DFT results

PET-OMAD, quasi-harmonic to first order, on a structure that the potential relaxed and DFT didn't run on CaRu2P2 [I4/mmm] finished: average linear thermal expansion coefficient at room temperature (machine-learning potential) = 14.3 ×10⁻⁶ K⁻¹, average Grüneisen parameter at room temperature from a machine-learning potential = 1.75, thermal pressure coefficient at room temperature from a machine-learning potential = 4.07 MPa/K, linear thermal expansion coefficient along the a axis at room temperature from a machine-learning potential = 3.3 ×10⁻⁶ K⁻¹, b-axis CTE at room temperature (ML potential) = 3.3 ×10⁻⁶ K⁻¹, coefficient of linear thermal expansion parallel to c at room temperature (machine learning force field) = 36.1 ×10⁻⁶ K⁻¹